Calculated properties

Task: estimate the DFT (PBEsol) result for PdPtSe₄ in P2₁/c, no. 14.
Answer: V/N 19.2 Å3/atom

Task: estimate the DFT (PBEsol) result for TaNb₁₁ in P2/m, no. 10.
Answer: V/N 17.5 Å3/atom

Q: What does r2SCAN+rVV10 give for Ge₂SnCl₈ in C2/m, no. 12?
A: The V/N is 26.7 Å3/atom.

Task: estimate the PET-OMat-S (machine-learned potential) result for K₂PdH₃Cl in Amm2, no. 38.
Answer: V/N 20.2 Å3/atom